Within PET-OMat-S (machine-learned potential), GaBP2 [#156] is found to have a volume of 16 A^3/atom.